Calculated properties

tetragonal YOCl (P4/nmm), at T = 300 K by DFT (r2SCAN) -> lattice contribution to the thermal conductivity parallel to a 7.2 W/m·K, lattice thermal conductivity κl in the b direction 7.2 W/m·K, κL along c 1.7 W/m·K
CrP₂ (C2/m) by HSE06 with spin–orbit coupling -> σ/τ (undoped, best-conducting axis, 300 K) 140 ×10¹⁸ per Ω m s, σ/τ (undoped, best-conducting axis, 600 K) 140 ×10¹⁸ per Ω m s, σ/τ (undoped, best-conducting axis, 900 K) 140 ×10¹⁸ per Ω m s, second-largest principal value of intrinsic σ/τ at 300 K 52 ×10¹⁸ per Ω m s, second-largest principal value of intrinsic σ/τ at 600 K 52 ×10¹⁸ per Ω m s, second-largest principal value of intrinsic σ/τ at 900 K 52 ×10¹⁸ per Ω m s
liberite (Li₂BeSiO₄), at T = 300 K by DFT (r2SCAN) -> phonon thermal conductivity 27 W/m·K, κ_lat without phonon-isotope scattering 28 W/m·K, lattice thermal conductivity of a polycrystal with 100 nm grains 15 W/m·K, phonon thermal diffusivity 9.5 mm²/s, isochoric volumetric heat capacity 2.88 MJ/(m³ K), heat-capacity-weighted phonon–phonon linewidth in per cent of frequency 0.68
Ca₂LaSbO₆ (P2₁/c), CB electrons by r²SCAN with spin–orbit coupling -> maximum S²σ/τ at 300 K 11 ×10¹⁰ W/(m K² s), maximum S²σ/τ at 600 K 29 ×10¹⁰ W/(m K² s), maximum S²σ/τ at 900 K 44 ×10¹⁰ W/(m K² s)
Sc₂GeO₅ (C2/c), at T = 300 K by DFT (r2SCAN) -> median mean free path of heat carriers 82 nm, median heat-carrier speed 3.7 km s⁻¹, median relaxation time of heat-carrying phonons 18 ps
Ac4O2S3F2 (P-3m1), at 300 K by DFT (r2SCAN) -> frequency below which phonons contribute 50% of κL in 100 nm grains 70 1/cm, frequency below which phonons contribute 90% of κL in 100 nm grains 133 1/cm
La₂NiPt₃Si₄ (P-4m2) by PBEsol with spin–orbit coupling -> superconducting energy gap 0.55 meV, spread in the pairing gap Δ 68 %, London length λL 66 nm, superconducting coherence length 91 nm, γ (with electron-phonon mass enhancement) 25 mJ/(K² mol of formula units), density of states at the Fermi level for both spins 0.62 per eV per atom
EuTl₂ (P6₃/mmc) by DFT (r2SCAN) -> root-mean-square displacement of europium along the c axis at 298 K 0.133 Å, u_rms,⊥c(Eu, 298 K) 0.138 Å, root-mean-square displacement of thallium along the c axis at 298 K 0.146 Å, u_rms,⊥c(Tl, 298 K) 0.132 Å
inverse spinel NiMn₂O₄ (Imma) by r²SCAN+U -> dω/dP of the highest-frequency phonon 4.3 cm-1/GPa, mode Grüneisen parameter γ(ω_max) 1.25, minimum mode Grüneisen parameter γ_min (ω ≥ 50 cm-1) -0.14, B0 175 GPa; vs measured: NiMn2O4 (Fd-3m): bulk modulus 206 GPa
Cd₃O₂Cl₂ (P2₁/c) by DFT (r2SCAN) -> frequency of the most intense IR-active phonon 408 1/cm, intensity of the strongest infrared line 505 km/mol, infrared intensity sum 2387 km/mol, maximum polar-mode LO frequency ωLO 546 1/cm
fergusonite TmNbO₄ by DFT (r2SCAN) -> maximum polar-mode LO frequency ωLO 846 1/cm
CaSn₂F₆ (P-1) by r²SCAN and r²SCAN+rVV10 -> ε_inf 3.08, lattice contribution to the permittivity ε_latt 9.21, optical index n 1.76, birefringence Δn 0.082, sub-bandgap reflectance 0.075, electronic dipole polarizability 14.1 Å³ per formula unit
CaP₂ (P2₁/c), p-type carriers by HSE06 with spin–orbit coupling -> Seebeck coefficient S at T = 300 K and doping concentration 1e+18 cm⁻³ 468 μV K⁻¹, Seebeck coefficient S at T = 300 K and doping concentration 1e+19 cm⁻³ 272 μV K⁻¹, Seebeck coefficient S at T = 300 K and doping concentration 1e+20 cm⁻³ 104 μV K⁻¹, Seebeck coefficient S at T = 300 K and doping concentration 1e+21 cm⁻³ 32 μV K⁻¹
Ba₂VN₃ (Cmce) by r²SCAN with spin–orbit coupling -> electrical conductivity per relaxation time σ/τ of the undoped material at 900 K 0.00012 ×10¹⁸ per Ω m s
Bi3InSe6 (R3m), at 300 K by r²SCAN+rVV10 -> phonon thermal conductivity 1.0 W/m·K, κ_lat without phonon-isotope scattering 1.0 W/m·K, lattice thermal conductivity of a polycrystal with 100 nm grains 0.81 W/m·K, phonon thermal diffusivity 0.69 mm²/s, isochoric volumetric heat capacity 1.44 MJ/(m³ K), heat-capacity-weighted phonon–phonon linewidth in per cent of frequency 5.4
BaCaAl₄O₈ (P-31m), CB electrons by HSE06 with spin–orbit coupling -> Seebeck coefficient S at T = 900 K and doping concentration 1e+18 cm⁻³ -518 μV K⁻¹, Seebeck coefficient S at T = 900 K and doping concentration 1e+19 cm⁻³ -322 μV K⁻¹, Seebeck coefficient S at T = 900 K and doping concentration 1e+20 cm⁻³ -144 μV K⁻¹